orthorhombic InGa3As2Sb2 in #38
functional: HSE06
remark: doubtful: the gap is so narrow that the bands may be inverted
mean electron effective mass: 0.03 electron masses

rock-salt SnAs in #225, at 3 GPa
functional: PET-OMAD-S (machine-learned potential)
shear modulus (Hill average): 31.61 GPa
Young's modulus (Hill average): 84.09 GPa
elastic constant C11: 163.2 GPa
elastic constant C12: 42.23 GPa
elastic constant C44: 19.83 GPa
Poisson's ratio (Hill average): 0.330

monoclinic BiSbSTeSe in #8, +1% biaxial strain in the (100) plane
functional: PET-OMat-S+D3(BJ) (machine-learned potential)
volume: 28.6 Å³ per atom

tetragonal K2MnCl4Br2 in #139, -1.2% biaxial strain in the (001) plane
functional: PBEsol+DMFT
largest lasting moment of a d shell in the paramagnet: 3.295 μB
largest instantaneous moment of a d shell: 3.503 μB

Ba2SnGeO6 in P21
functional: MACE-MPA-0 (machine-learned potential)
formation energy: -2.32 eV per atom

trigonal CdZn2S2Se in #156
functional: PET-MAD-S 1.6 (machine-learned potential)
formation energy: -0.89 eV per atom

ilmenite-type MgSiO3
functional: PBEsol
computed band gap: 6.02 eV
measured: MgSiO3 (enstatite, Pbca): band gap 8.8 eV (300 K, normal-incidence specular reflectance)

tetragonal ordered In0.5Ga0.5Bi in #122
functional: r2SCAN
formation energy: -0.05 eV per atom

monoclinic CsRbTlInTe2 in #6
functional: PBEsol
bulk modulus: 14 GPa

triclinic SrZrPbO5 in #2
functional: r2SCAN
mean electron effective mass: 0.43 electron masses

tetragonal Al6As5Sb in #115
functional: TM
computed smallest direct gap: 1.075 eV

EuGe2-type CaSi2
functional: LDA
density of states within about 0.2 eV of the Fermi level: 0.203 states/eV per atom
mean Fermi velocity: 6.444 10⁵ m/s

tetragonal LaPdAsF in #129
functional: PBEsol
elastic constant C33: 136.4 GPa
elastic constant C44: 61.67 GPa
Poisson's ratio (Hill average): 0.325
longitudinal speed of sound in a polycrystal: 4.507 km/s
transverse speed of sound in a polycrystal: 2.295 km/s
elastic Debye temperature: 293.7 K

monoclinic NaLiSrBr4 in #8, at 3 GPa
functional: HSE06
longest distance from Na to its first shell of neighbours: 2.839 Å
change in volume: -15.98 %

orthorhombic Zn4SSe2Te in #25
functional: PBEsol
mean electron effective mass: 0.10 electron masses

monoclinic ordered Sr0.5Ca0.5Hg2 in #8
functional: HSE06
volume: 27.4 Å³ per atom

cubic TaCu2In in #225
functional: r2SCAN
lattice constant a: 6.249 Å
density: 11.51 g/cm³
mean distance to the nearest neighbour: 2.706 Å
shortest distance from Cu to its first shell of neighbours: 2.706 Å
longest distance from Cu to its first shell of neighbours: 2.706 Å

V3GaO8 in Cm, -1.2% uniaxial strain along [010]
functional: mBEEF
net magnetic moment: 0.17 μB per atom

rhombohedral InSe in #166
functional: LDA
lowest optical phonon at the zone centre (negative if imaginary): 39.63 cm⁻¹

wurtzite InAs, -4.5% biaxial strain in the (0001) plane, other dimensions held
functional: BEEF-vdW
energy relative to the unstrained cell: 47.89 meV/atom
mean in-plane stress, positive in tension: -6.224 GPa

hexagonal ZnTe in #181, -2.4% biaxial strain in the (11-20) plane
functional: HSE06
lowest optical phonon at the zone centre (negative if imaginary): 49.08 cm⁻¹

monoclinic GaBrI2 in #12, at 4.5 GPa
functional: HSE06+D3
computed band gap: 3.17 eV

tetragonal Ti4PtLi in #123, -1.6% biaxial strain in the (110) plane
functional: SCAN+rVV10
computed band gap: 0.00 eV

monoclinic Ga2Al2B2Sb5P in #5
functional: r2SCAN
highest zone-centre vibration of the computed cell: 541.0 cm⁻¹
energy of mixing from GaAlBP3 and GaAlBSb3 in the Imm2 structure: 57.98 meV/atom